Simulation summary

At the r²SCAN level, Mg on the Al site at the Σ11 (113)[1-10] symmetric tilt grain boundary in L1_2 Al3Sc (1 solute atom per 1.11 nm²) (remark: not checked against measurements) shows a Rice-Wang change in work of separation per solute atom, solute left in its as-cleaved position (negative if embrittling) of 0.39 eV, a Δ(2γ_int), solute left at its as-cleaved site of 0.06 J/m² and a ΔE_seg,surf vs substitutional site in bulk Al3Sc, as-cleaved solute position, negative if bound of 0.23 eV.
According to RPBE, B at the coincidence interface of Ir(111) with TiN(001) (one solute atom per 1.02 nm², matched at 16:11 surface cells, rotated by 4.3°, TiN strained by 3.6% and 0.3%) (remark: the same calculation in r2SCAN missed its lab check; an idealized interface, with no sites tried inside the TiN) has a change in Griffith work of interfacial separation per solute atom (Rice-Wang, negative if embrittling), solute on the iridium fracture surface of 1.17 eV.
At the RPBE level, boron interstitial at the coincident-site interface joining Al3Sc(111) to the N-terminated WC-type TaN(0001) face (areal solute density 1/0.87 nm⁻², commensurate 1:4 surface cells, θ = 0°, ε(TaN) = -1.6%, -1.6%) (remark: the same calculation in r2SCAN missed its lab check; an idealized interface, with no sites tried inside the TaN; the conductor would break within itself first; the fracture surfaces are metastable) shows a Rice-Wang change in work of separation per solute atom, solute on the Al3Sc fracture surface (negative if embrittling) of -0.79 eV.
According to RPBE+D4, W impurity at the coincidence-matched Mo(110)/bilayer-graphene heterointerface (one solute atom in 1.12 nm², cells matched 16:22 at the surfaces, in-plane twist 6.2°, graphene strains -0.1% and -2.6%) (remark: the same calculation in r2SCAN missed its lab check; an idealized interface, with no sites tried inside the graphene; its dispersion energy is unsure; its electronic state is unsure) has a Rice-Wang strengthening energy per solute atom (negative if embrittling) with the solute on the graphene fracture surface of 8.03 eV.
According to r²SCAN, B at the Σ19 (331) symmetric tilt boundary about the [1-10] axis in fcc Cu (1 solute atom per 1.11 nm²) (remark: only its sign was checked against measurements) has a Rice-Wang change in work of separation per solute atom, solute left in its as-cleaved position (negative if embrittling) of 0.93 eV and a Δ(2γ_int), solute left at its as-cleaved site of 0.13 J/m².
At the RPBE level, interfacial Cl replacing Co in the CSL-matched interface of Ti(0001) with B20 CoSi(001) (solute coverage 1 atom per 1.15 nm², 6:15 coincidence cell, 0° rotation, Ti strained 3.4% and -0.5%) (remark: the same calculation in r2SCAN missed its lab check; an idealized interface, with no sites tried inside the Ti; the partner has distorted; a lower, rearranged form isn't counted; the interface was relaxed in a higher electronic state; the conductor would break within itself first) shows a change in Griffith work of interfacial separation per solute atom (Rice-Wang, negative if embrittling), solute on the titanium fracture surface of -3.50 eV.
According to PBEsol, Bi at the coincidence interface of Cu(111) with Ta-terminated rock-salt TaN(111) (one solute atom per 0.72 nm², matched at 13:9 surface cells, rotated by 13.9°, TaN strained by -2.3% and -2.3%) (remark: the same calculation in r2SCAN missed its lab check; an idealized interface, with no sites tried inside the TaN; the partner has distorted; the conductor would break within itself first) has a Rice-Wang change in work of separation per solute atom, solute on the TaN fracture surface (negative if embrittling) of -3.38 eV.
At the RPBE level, Mo substituting for Co at the Σ5 (310)[001] symmetric tilt grain boundary in fluorite CoSi2 (one solute atom per 0.89 nm²) (remark: not checked against measurements; a lower, rearranged form isn't counted; the host has moments that may be an artifact; the fracture surfaces are metastable) shows a Rice-Wang change in work of separation per solute atom, solute at its most stable site on either fracture surface (negative if embrittling) of -0.34 eV.
At the PBEsol level, substitutional As at a Si site of the coincidence interface joining Si-terminated NiSi2(111) to Ti-terminated TiN(111) (areal solute density 1/0.88 nm⁻², commensurate 7:12 surface cells, θ = 10.9°, ε(TiN) = -2.8%, -2.8%) (remark: the same calculation in r2SCAN missed its lab check; an idealized interface, with no sites tried inside the TiN; the conductor would break within itself first) shows a Rice-Wang change in work of separation per solute atom, solute on the TiN fracture surface (negative if embrittling) of -1.39 eV.
At the RPBE level, boron at the coincidence-lattice interface between the (111) face of Rh and the (0001) face of Ti (solute coverage 1 atom per 1.00 nm², 16:13 coincidence cell, 13.9° rotation, Ti strained 1.6% and 1.6%) (remark: the same calculation in r2SCAN missed its lab check; an idealized interface, with no sites tried inside the Ti; a lower structure may exist; a lower, rearranged form on a fracture surface isn't counted; the conductor would break within itself first) shows a change in Griffith work of interfacial separation per solute atom (Rice-Wang, negative if embrittling), solute on the titanium fracture surface of 1.02 eV.
At the PBEsol level, substitutional Ru_Al at the coincidence boundary between Al3Sc (111) and N-terminated wz-AlN (000-1) (areal solute density 1/1.16 nm⁻², commensurate 4:13 surface cells, θ = 13.9°, ε(AlN) = 3.2%, 3.2%) (remark: the same calculation in r2SCAN missed its lab check; an idealized interface, with no sites tried inside the AlN; the conductor would break within itself first; the fracture surfaces are metastable) shows a Rice-Wang change in work of separation per solute atom, solute on the Al3Sc fracture surface (negative if embrittling) of 0.56 eV.
According to r²SCAN, Si_Ta at the (10-11) twin boundary of WC-type TaN (1 solute atom per 0.90 nm²) (remark: not checked against measurements) has a Rice-Wang change in work of separation per solute atom, solute left in its as-cleaved position (negative if embrittling) of -2.51 eV, a Δ(2γ_int), solute left at its as-cleaved site of -0.45 J/m² and a ΔE_seg,surf vs substitutional site in bulk TaN, as-cleaved solute position, negative if bound of -3.85 eV.
According to PBEsol, Sn at the Σ5 (310)[001] symmetric tilt grain boundary in bcc W (one solute atom per 0.79 nm²) (remark: only its sign in r2SCAN was checked against measurements) has a Rice-Wang change in work of separation per solute atom, solute at its most stable site on either fracture surface (negative if embrittling) of -2.86 eV.
According to PBEsol, interfacial Fe in the Mo(110)/Si3N4(0001) coincidence interface (beta polymorph of Si3N4) (areal solute density 1/1.05 nm⁻², commensurate 15:2 surface cells, θ = 19.5°, ε(Si3N4) = 3.6%, 1.5%) (remark: the same calculation in r2SCAN missed its lab check; an idealized interface, with no sites tried inside the Si3N4; the fracture surfaces are metastable) has a change in Griffith work of interfacial separation per solute atom (Rice-Wang, negative if embrittling), solute on the molybdenum fracture surface of 0.78 eV.
According to RPBE, zinc at the coincidence-lattice interface between the (111) face of Cu and the (0001) face of Ti (solute coverage 1 atom per 0.66 nm², 4:3 coincidence cell, 30° rotation, Ti strained -0.6% and -0.6%) (remark: the same calculation in r2SCAN missed its lab check; an idealized interface, with no sites tried inside the Ti; the conductor would break within itself first) has a change in Griffith work of interfacial separation per solute atom (Rice-Wang, negative if embrittling), solute on the copper fracture surface of -0.19 eV.
At the PBEsol level, Sc at the Σ7 [-111] symmetric tilt boundary with a (321) boundary plane in bcc Mo (1 solute atom per 0.93 nm²) (remark: only its sign in r2SCAN was checked against measurements) shows a Rice-Wang change in work of separation per solute atom, solute left in its as-cleaved position (negative if embrittling) of -0.31 eV.
According to RPBE, Zn substitutional for Cu at the θ-CuAl2 (211) twin boundary (1 solute atom per 0.74 nm²) (remark: not checked against measurements) has a Rice-Wang change in work of separation per solute atom, solute at its most stable site on either fracture surface (negative if embrittling) of -0.26 eV.
According to RPBE, Co substituting for Si at the coincidence interface of C54 TiSi2(001) with Ti-terminated TiN(111) (one solute atom per 1.38 nm², matched at 7:19 surface cells, rotated by 4.2°, TiN strained by -3.1% and -3.6%, with a the shortest axis and c the longest) (remark: the same calculation in r2SCAN missed its lab check; an idealized interface, with no sites tried inside the TiN; may depend strongly on the coverage; the host has moments that may be an artifact; the interface was relaxed in a higher electronic state; the conductor would break within itself first) has a Rice-Wang change in work of separation per solute atom, solute on the TiN fracture surface (negative if embrittling) of 1.23 eV.
According to PBEsol, Sn-doped Σ3 (111)[1-10] symmetric tilt grain boundary of fcc Rh (1 solute atom per 0.75 nm²) (remark: only its sign in r2SCAN was checked against measurements) has a Rice-Wang change in work of separation per solute atom, solute at its most stable site on either fracture surface (negative if embrittling) of -1.41 eV.
At the RPBE level, silicon at the coincidence-lattice interface of molybdenum (110) with the nitrogen-terminated (0001) face of WC-type TaN (areal solute density 1/1.05 nm⁻², commensurate 15:14 surface cells, θ = 0.4°, ε(TaN) = 1.4%, -0.7%) (remark: the same calculation in r2SCAN missed its lab check; an idealized interface, with no sites tried inside the TaN; the fracture surfaces are metastable) shows a change in Griffith work of interfacial separation per solute atom (Rice-Wang, negative if embrittling), solute on the molybdenum fracture surface of -1.18 eV.
According to r²SCAN, Mo at the Cu(111)/TiN(111) coincidence interface with N-terminated TiN (areal solute density 1/0.66 nm⁻², commensurate 4:3 surface cells, θ = 30°, ε(TiN) = -2.4%, -2.4%) (remark: this method missed its lab check; an idealized interface, with no sites tried inside the TiN; the two sides sheared, so it depends on the coverage) has a Rice-Wang change in work of separation per solute atom, solute on the TiN fracture surface (negative if embrittling) of -1.06 eV and a segregation-induced change in W_sep per unit area (solute staying on the TiN fracture surface) of -0.26 J/m².
According to RPBE, Pd at the Σ5 (310)[001] symmetric tilt grain boundary in fcc Ir (one solute atom per 0.94 nm²) (remark: only its sign in r2SCAN was checked against measurements) has a Rice-Wang change in work of separation per solute atom, solute left in its as-cleaved position (negative if embrittling) of -0.25 eV.
At the r²SCAN level, the Ni atom at the Cu/Ta2N coincidence interface with Cu(111) parallel to Ta-terminated trigonal Ta2N(0001) (areal solute density 1/0.72 nm⁻², commensurate 13:9 surface cells, θ = 13.9°, ε(Ta2N) = -1.2%, -1.2%) (remark: this method missed its lab check; an idealized interface, with no sites tried inside the Ta2N; the conductor would break within itself first) shows a Rice-Wang change in work of separation per solute atom, solute on the Ta2N fracture surface (negative if embrittling) of 0.14 eV and a segregation-induced change in W_sep per unit area (solute staying on the Ta2N fracture surface) of 0.03 J/m².
According to PBEsol, N at the coincidence interface of Rh(111) with O-terminated α-quartz SiO2(0001) (one solute atom per 0.81 nm², matched at 13:4 surface cells, rotated by 13.9°, SiO2 strained by -1.5% and -1.5%) (remark: the same calculation in r2SCAN missed its lab check; an idealized interface, with no sites tried inside the SiO2; the fracture surfaces are metastable; the bare oxygen-rich face may have a lower form) has a change in Griffith work of interfacial separation per solute atom (Rice-Wang, negative if embrittling), solute on the rhodium fracture surface of -1.39 eV.
At the PBEsol level, the Ti_Ni substitutional defect at the NiAl(110)/Ru(0001) coincidence-lattice interface (solute coverage 1 atom per 0.93 nm², 8:15 coincidence cell, 30° rotation, Ru strained -0.2% and -2.2%) (remark: the same calculation in r2SCAN missed its lab check; an idealized interface, with no sites tried inside the Ru; the conductor would break within itself first) shows a change in Griffith work of interfacial separation per solute atom (Rice-Wang, negative if embrittling), solute on the ruthenium fracture surface of 0.37 eV.
According to PBEsol, interfacial Ag replacing Cu in the CSL-matched θ-CuAl2/TiN (001)/(001) interface with Al-terminated θ-CuAl2 (areal solute density 1/0.72 nm⁻², commensurate 1:4 surface cells, θ = 0°, ε(TiN) = 0.3%, 0.3%) (remark: the same calculation in r2SCAN missed its lab check; an idealized interface, with no sites tried inside the TiN) has a Rice-Wang change in work of separation per solute atom, solute on the CuAl2 fracture surface (negative if embrittling) of -0.13 eV.
According to r²SCAN, interstitial N at the coincidence interface of NiAl(110) with N-terminated wurtzite AlN(000-1) (areal solute density 1/0.93 nm⁻², commensurate 8:11 surface cells, θ = 12.4°, ε(AlN) = 3.7%, -2.7%) (remark: this method missed its lab check; an idealized interface, with no sites tried inside the AlN; on the faces it's nearly two separate defects; the conductor would break within itself first) has a Rice-Wang change in work of separation per solute atom, solute on the NiAl fracture surface (negative if embrittling) of 0.08 eV and a segregation-induced change in W_sep per unit area (solute staying on the NiAl fracture surface) of 0.01 J/m².
At the PBEsol level, Cl substituting for Si at the (114)[1-10] symmetric tilt grain boundary in C11b MoSi2 (one solute atom per 0.81 nm²) (remark: not checked against measurements; the fracture surfaces are metastable) shows a Rice-Wang change in work of separation per solute atom, solute left in its as-cleaved position (negative if embrittling) of -3.42 eV.
At the PBEsol level, gold at the coincidence-lattice interface between the (110) face of Mo and the (0001) face of Ru (solute coverage 1 atom per 1.05 nm², 15:16 coincidence cell, 24.7° rotation, Ru strained 3% and 0.9%) (remark: the same calculation in r2SCAN missed its lab check; an idealized interface, with no sites tried inside the Ru) shows a change in Griffith work of interfacial separation per solute atom (Rice-Wang, negative if embrittling), solute on the molybdenum fracture surface of -0.82 eV.
At the PBEsol level, Cl replacing Si at the NiSi2(111)/α-quartz SiO2(0001) coincidence interface (Si-terminated NiSi2, O-terminated SiO2) (areal solute density 1/0.88 nm⁻², commensurate 7:4 surface cells, θ = 19.1°, ε(SiO2) = 2.4%, 2.4%) (remark: the same calculation in r2SCAN missed its lab check; an idealized interface, with no sites tried inside the SiO2; the partner has distorted; the conductor would break within itself first; the bare oxygen-rich face may have a lower form) shows a Rice-Wang change in work of separation per solute atom, solute on the NiSi2 fracture surface (negative if embrittling) of -1.72 eV.
At the RPBE level, zinc at the coincidence-lattice interface of molybdenum (110) with the titanium-terminated (111) face of TiN (areal solute density 1/0.98 nm⁻², commensurate 14:13 surface cells, θ = 0.8°, ε(TiN) = 0.2%, -2.7%) (remark: the same calculation in r2SCAN missed its lab check; an idealized interface, with no sites tried inside the TiN) shows a Rice-Wang change in work of separation per solute atom, solute on the TiN fracture surface (negative if embrittling) of -0.62 eV.
According to PBEsol, Zr substituting for Al at the Σ3 (111)[1-10] symmetric tilt grain boundary in CsCl-type RhAl (one solute atom per 0.61 nm²) (remark: not checked against measurements; the fracture surfaces are metastable) has a Rice-Wang change in work of separation per solute atom, solute at its most stable site on either fracture surface (negative if embrittling) of -0.65 eV.